Calculated properties

r2SCAN+rVV10 with HSE06 band edges predicts that a film of AgI(110) (F-43m) on KPrO₂(0001) (R-3m) (remark: 4f levels left out) has a VBM of the film relative to the substrate of -1.34 eV and a CBM of the film relative to the substrate of -4.09 eV.
r2SCAN+rVV10 with HSE06 band edges gives a film of HfO₂(101) (P4₂/nmc) on Sr₂PdO₃(001) (Immm) a VBM of the film relative to the substrate of -2.23 eV and a CBM of the film relative to the substrate of 2.04 eV.
r2SCAN+rVV10 with HSE06 band edges gives a film of Bi₂Se₃(0001) (R-3m) on Ba₂HfS₄(001) (I4/mmm) a VBM of the film relative to the substrate of -0.48 eV.
r2SCAN+rVV10 gives a film of AgAlS₂(110) (I-42d) on ZnGeP₂(110) (I-42d) (remark: not checked against measurements) a VBM of the film relative to the substrate of -0.98 eV and a CBM of the film relative to the substrate of 0.14 eV.
r2SCAN+rVV10 predicts that a film of ZnTe(110) (F-43m) on AlSb(110) (F-43m) has a VBM of the film relative to the substrate of -0.34 eV.
r2SCAN+rVV10 with HSE06 band edges gives Fd-3m ZnGa2O4(110) on F-43m ZnSe(110) a VBM of the film relative to the substrate of -2.51 eV and a CBM of the film relative to the substrate of -0.44 eV.
r2SCAN+rVV10 with HSE06 band edges predicts that a film of CdSiAs₂(110) (I-42d) on MgGeP₂(110) (I-42d) (remark: not checked against measurements) has a VBM of the film relative to the substrate of 0.65 eV and a CBM of the film relative to the substrate of 0.02 eV.
r2SCAN+rVV10 with HSE06 band edges gives R-3c InBO3(10-14) on R-3c IrF3(10-14) a VBM of the film relative to the substrate of -2.37 eV and a CBM of the film relative to the substrate of -0.84 eV.
r2SCAN+rVV10 predicts that I-42d AgAlTe2(110) on I-42d CdSnAs2(110) (remark: not checked against measurements) has a VBM of the film relative to the substrate of -0.11 eV and a CBM of the film relative to the substrate of 1.47 eV.
r2SCAN+rVV10 predicts that I-42d CuGaTe2(110) on F-43m InAs(110) has a VBM of the film relative to the substrate of 0.51 eV.
r2SCAN+rVV10 with HSE06 band edges predicts that a film of ZnGeAs₂(110) (I-42d) on Mg₂Ge(110) (Fm-3m) has a VBM of the film relative to the substrate of -0.24 eV and a CBM of the film relative to the substrate of 0.36 eV.
r2SCAN+rVV10 with HSE06 band edges predicts that a film of SnO₂(100) (P4₂/mnm) on AuI(001) (P4₂/ncm) has a VBM of the film relative to the substrate of -3.52 eV and a CBM of the film relative to the substrate of -2.77 eV.
r2SCAN+rVV10 with HSE06 band edges predicts that a film of AgScO₂(11-20) (R-3m) on ZrO₂(101) (P4₂/nmc) has a VBM of the film relative to the substrate of 1.53 eV and a CBM of the film relative to the substrate of -0.64 eV.
r2SCAN+rVV10 with HSE06 band edges predicts that a film of BeO(0001)A (P6₃mc) on GdGaO₃(110) (Pnma) (remark: 4f levels left out) has a VBM of the film relative to the substrate of 0.27 eV and a CBM of the film relative to the substrate of 4.04 eV.
r2SCAN+rVV10 with HSE06 band edges gives a film of Pb₂ZrTiO₆(110) (I4mm) [perovskite (100)] on As₂Se₃(010) (P2₁/c) a VBM of the film relative to the substrate of 0.05 eV.
r2SCAN+rVV10 with HSE06 band edges gives a film of YOF(0001) (R-3m) on Na₂PtO₂(010) (Immm) a VBM of the film relative to the substrate of -2.97 eV and a CBM of the film relative to the substrate of 0.50 eV.
r2SCAN+rVV10 with HSE06 band edges gives R-3m Cs2O(0001) on P-1 In4Sn3O12(001) a VBM of the film relative to the substrate of 2.88 eV and a CBM of the film relative to the substrate of 2.36 eV.
r2SCAN+rVV10 with HSE06 band edges gives Ia-3 Dy2O3(110) on I23 Bi12GeO20(110) (remark: 4f levels left out) a VBM of the film relative to the substrate of -0.24 eV.
r2SCAN+rVV10 with dielectric-dependent hybrid r2SCAN band edges predicts that a film of ZnSiAs₂(101) (I-42d) on AgAlS₂(101) (I-42d) (remark: this method missed its lab check) has a VBM of the film relative to the substrate of 1.25 eV and a CBM of the film relative to the substrate of -0.78 eV.
r2SCAN+rVV10 with HSE06 band edges predicts that a film of BaH₂(001) (Pnma) on Mg₃NF₃(100) (Pm-3m) has a VBM of the film relative to the substrate of 0.87 eV and a CBM of the film relative to the substrate of -0.73 eV.
r2SCAN+rVV10 with HSE06 band edges predicts that a film of Ge₃N₄(10-10) (P31c) on TiS₃(001) (P2₁/m) has a VBM of the film relative to the substrate of -0.03 eV and a CBM of the film relative to the substrate of 2.70 eV.
r2SCAN+rVV10 with HSE06 band edges predicts that a film of ZnTe(110) (F-43m) on MoSe₂(0001) (P6₃/mmc) has a VBM of the film relative to the substrate of -0.04 eV and a CBM of the film relative to the substrate of 0.60 eV.
r2SCAN+rVV10 with HSE06 band edges gives P42/mnm TiO2(100) on R3c BiAlO3(11-20) a VBM of the film relative to the substrate of -0.12 eV.
r2SCAN+rVV10 with HSE06 band edges gives a film of Mg₃Sb₂(0001) (P-3m1) on ScN(100) (Fm-3m) a VBM of the film relative to the substrate of 1.12 eV and a CBM of the film relative to the substrate of 0.72 eV.
HSE06 gives a film of ZnSe(110) (F-43m) on AlGaAs₂(112) (P-4m2) [zincblende (110)], fit 2 (remark: not checked against measurements) a VBM of the film relative to the substrate of -0.76 eV and a CBM of the film relative to the substrate of -0.18 eV.
r2SCAN+rVV10 with HSE06 band edges gives Pn-3m SiC2N4(100) on I4/mmm SnF4(001) a VBM of the film relative to the substrate of 3.33 eV and a CBM of the film relative to the substrate of 3.35 eV.
r2SCAN+rVV10 with HSE06 band edges predicts that F-43m ZnTe(100) on I-42d CuAlTe2(001), fit 3 (remark: not checked against measurements) has a VBM of the film relative to the substrate of -0.21 eV and a CBM of the film relative to the substrate of -0.29 eV.
r2SCAN+rVV10 with HSE06 band edges gives R3m Sb2TeSe2(0001) on Pca21 HfO2(100) a VBM of the film relative to the substrate of 3.31 eV and a CBM of the film relative to the substrate of -2.23 eV.
r2SCAN+rVV10 with HSE06 band edges predicts that a film of AlAs(110) (F-43m) on CdCN₂(11-20) (R-3m) has a VBM of the film relative to the substrate of 1.28 eV and a CBM of the film relative to the substrate of -0.34 eV.
r2SCAN+rVV10 with HSE06 band edges gives a film of CuAlSe₂(110) (I-42d) on Ga₂AsP(112) (P-4m2) [zincblende (110)], fit 2 (remark: not checked against measurements) a VBM of the film relative to the substrate of -0.50 eV and a CBM of the film relative to the substrate of 0.05 eV.
HSE06 gives a film of ZnSnSb₂(110) (I-42d) on CuInTe₂(110) (I-42d) (remark: not checked against measurements) a VBM of the film relative to the substrate of 0.40 eV and a CBM of the film relative to the substrate of -0.08 eV.
r2SCAN+rVV10 with HSE06 band edges gives a film of RuAs₂(010) (Pnnm) on La₂O₃(0001) (P-3m1) a VBM of the film relative to the substrate of 1.99 eV and a CBM of the film relative to the substrate of -2.28 eV.